DFT results

MACE-MPA-0 (machine-learned potential) predicts that a neutral Sb-on-Zn antisite (site 5 of 6) in Li2Zn2GaSb (Pm) (36-atom cell, from the pure elements) has a defect formation energy of 0.69 eV.
GGA-PBE predicts that a neutral Ti vacancy in tetragonal PbTiO3 (P4mm) (30-atom cell, from the pure elements) (remark: doubtful: it includes the strain energy of another functional's geometry) has a defect formation energy of 13.67 eV.
GGA-PBEsol gives a neutral native Co interstitial (Co$_{i}$) in orthorhombic CoNi$_3$Si$_8$ (Pmmm) (24-atom supercell, referenced to the pure elements) a defect formation energy of -0.09 eV.
GGA-PBEsol predicts that a neutral Si vacancy (V$_{Si}$) (site 4 of 4) in monoclinic CGe$_4$Si$_4$Sn (Cm) (30-atom supercell, referenced to the pure elements) has a defect formation energy of 1.47 eV.
r²SCAN predicts that a neutral Al vacancy (V$_{Al}$) (next to 9 Al and 5 Ru) in tetragonal Al$_3$Ru$_2$ (I4/mmm) (Ru-rich environment, 45 atoms per supercell) (remark: doubtful) has a defect formation energy of 1.82 eV.
SevenNet-l3i5 (machine-learned potential) predicts that a neutral O vacancy (V$_{O}$) (site 3 of 7) in orthorhombic La$_2$O$_7$Ti$_2$ (Cmc2$_1$) (44-atom supercell, referenced to the pure elements) has a defect formation energy of 5.10 eV.
r²SCAN predicts that a neutral native C interstitial (C$_{i}$) in trigonal C$_5$Si (P3m1) (Si-rich limit, 54-atom supercell under +0.75% (0001) biaxial strain ({111} of the parent cubic lattice)) (remark: doubtful: it includes the strain energy of another functional's geometry) has a defect formation energy of 5.10 eV.
GGA-PBE gives a neutral C vacancy (V$_{C}$) in rock-salt CZr (Fm-3m) (Zr-rich environment, 32 atoms per supercell) a defect formation energy of -0.74 eV.
GGA-PBE predicts that a neutral Bi vacancy in Bi2Ti4O11 (C2/m) (34-atom cell, from the pure elements) has a defect formation energy of 6.14 eV.
LCBOP (force field) gives a neutral lattice vacancy (V$_{C}$) (site 2 of 2) in rhombohedral C (R-3m) (36-atom supercell, referenced to the pure elements) (remark: doubtful: it includes the strain energy of another functional's geometry) a defect formation energy of 7.90 eV.
r²SCAN predicts that a neutral As vacancy (V$_{As}$) (next to 1 Al and 3 B) in trigonal Al$_3$As$_2$BP$_2$ (P3m1) (32-atom supercell, referenced to the pure elements) has a defect formation energy of 2.21 eV.
MACE-MPA-0 (machine-learned potential) predicts that a neutral Si vacancy (V$_{Si}$) (4-fold site) in rhombohedral OsSi (R3) ((111) biaxial strain ε = +1%, 32-atom cell, Si-rich limit) has a defect formation energy of 2.14 eV.